* diffusion of the O self-interstitial along the (101) twin boundary in monoclinic HfO2, charge -2: r²SCAN (remark: this method missed its lab check; no finite-size charge correction) migration barrier (along [010]) 0.72 eV, migration barrier (along [-101]) 0.57 eV, migration barrier in the easiest direction minus the bulk's 0.34 eV
* diffusion of the pair of substitutional Si and a vacancy on Ta sites along the (0001) twin boundary in WC-type TaN: PBEsol (remark: not checked against measurements) migration barrier (along [11-20]) 3.70 eV, migration barrier (along [-1100]) 3.70 eV
* TiSi2 (titanium disilicide) (space group Cmcm), Cr_{i} diffusion, lattice constants a < c < b: optB86b-vdW on r2SCAN geometries (remark: not checked against measurements) migration barrier (within the (010) plane) 3.29 eV, upper bound on the migration barrier (in all three dimensions) 3.68 eV, solution energy at the highest saddle (against bulk Cr) 5.11 eV
* ZrC (zirconium(IV) carbide) (space group Fm-3m), vacancy-mediated migration of germanium, substitutional on the Zr site, paired with V_Zr: r²SCAN (remark: not checked against measurements; a lower path may be missing; activation energies built on it missed their lab check) migration barrier (in all three dimensions) 4.70 eV, top of the highest hop in which the guest moves (above the lowest guest-vacancy pair) 1.48 eV
* NbC (space group Fm-3m), Sb migration by the vacancy mechanism, on Nb's site, paired with a vacancy of Nb: PBEsol on r2SCAN geometries (remark: not checked against measurements; the ideal crystal is unstable in this method; activation energies built on it missed their lab check) migration barrier (in all three dimensions) 5.06 eV, top of the highest hop in which the guest moves (above the lowest guest-vacancy pair) 2.65 eV
* zinc blende indium monophosphide, Ga_{i} diffusion, path: the lowest for long-range travel, charge +3: HSE06 migration barrier 1.46 eV
* HfB2 (hafnium diboride) (space group P6/mmm), vacancy-mediated migration of manganese, substitutional on the Hf site, paired with V_Hf: RPBE on r2SCAN geometries (remark: not checked against measurements; activation energies built on it missed their lab check) migration barrier (within the (001) plane) 5.05 eV, upper bound on the migration barrier (in all three dimensions) 8.28 eV, top of the highest hop in which the guest moves (above the lowest guest-vacancy pair) 2.32 eV
* RuSi (space group Pm-3m), Rh migration by the vacancy mechanism, on Si's site, paired with a vacancy of Si: PBEsol on r2SCAN geometries (remark: not checked against measurements; an upper bound; activation energies built on it missed their lab check) migration barrier (in all three dimensions) 2.11 eV, top of the highest hop in which the guest moves (above the lowest guest-vacancy pair) 1.86 eV
* NbSi2 (niobium disilicide) (space group P6222), vacancy-mediated migration of nickel, substitutional on the Si site, paired with V_Si: r²SCAN (remark: not checked against measurements; activation energies built on it missed their lab check) migration barrier (along [001]) 0.78 eV, upper bound on the migration barrier (in all three dimensions) 1.10 eV, top of the highest hop in which the guest moves (above the lowest guest-vacancy pair) 0.78 eV
* AlMo3 (space group Pm-3n), vacancy-mediated migration of zinc, substitutional on the Mo site, paired with V_Mo: PBEsol on r2SCAN geometries (remark: not checked against measurements; an upper bound; activation energies built on it missed their lab check) migration barrier (in all three dimensions) 3.43 eV, top of the highest hop in which the guest moves (above the lowest guest-vacancy pair) 1.81 eV
* diffusion of the pair of substitutional Nb and a vacancy on Al sites in bulk CsCl-type IrAl: r²SCAN (remark: not checked against measurements) migration barrier 3.89 eV
* diffusion of the pair of substitutional Si and a vacancy on Al sites along the (101)[010] symmetric tilt grain boundary in θ-CuAl2: PBEsol (remark: not checked against measurements; a lower structure of the clean boundary exists) migration barrier (along [010]) 0.92 eV, migration barrier (along [-101]) 0.92 eV, migration barrier in the easiest direction minus the bulk's 0.14 eV, migration barrier in the easiest direction minus the bulk's, plus the segregation energy -0.44 eV